Calculated properties

Calculations on adsorbed HBr on α-quartz SiO$_2$(0001) carrying 9.7 F per square nanometre (undissociated, 0.70 molecules/nm²) with r2SCAN+rVV10 yield a closest nonbonded contact between adsorbate H and surface F of 2.27 Å and a largest adsorption-induced change in Br-H bond length of 0.001 Å.